Compound & Space group & Case & Method & Remark & Result & measured \\
\hline
Si₂CGe & Cm & As-on-Ge substitution (As(Ge)) (site 1 of 2), 12.5% As & GGA-PBE & - & density of states within about 0.4 eV of the Fermi energy 0.144 states/eV per atom & - \\
(100) PtCu₅ surface & C2/m & 5.2 Å film & r²SCAN & - & calculated band gap 0.0 eV & - \\
Pt₃SiGe & Cmcm & - & GGA-PBEsol & - & average distance d_avg from Si to the 7 nearest atoms 2.491 Å & - \\
(111) bcc W surface & - & 15.6 Å film & RPBE & doubtful: it includes the strain energy of another functional's geometry & surface energy per unit area 3.5 J/m2 & W (Im-3m): mean surface energy 2.9 J/m² (crystal-vapor) \\